Computed values

| Formula | Case | Functional | Remark | Shortest Si-N bond distance [Å] | Longest Si-N bond distance [Å] | Substrate–adsorbate bond distance d(Si–C) [Å] |
|---|---|---|---|---|---|---|
| bare β-Si₃N₄ (0001) surface | surface Si atom (bonded to 3 N, and to C of the adsorbate; 0.2 Å below the adsorbate-free surface's top heavy atom) beside reacted SiH(NMe2)3 (split into C6H18N3Si (on N and Si) and H (on N)), surface coverage 0.67 nm⁻² | r²SCAN+rVV10 | the surface is metastable, as it has a lower form; other products may be lower | 1.62 | 1.85 | 1.88 |